DFT results

Within HSE06 on r2SCAN+rVV10 geometries, a free-standing (010) slab of polar orthorhombic (Pca21) Hf₀.₅Zr₀.₅O₂ with 6 cation layers (c-axis polarization, alternating hafnium and zirconium planes, H₂O uptake of 2 per 27 Å² per side) (remark: not checked against measurements; sensitive to the arrangement of H; the k-mesh can miss a band edge) is found to have an average bulk-based EA of the two surfaces of 2.30 eV.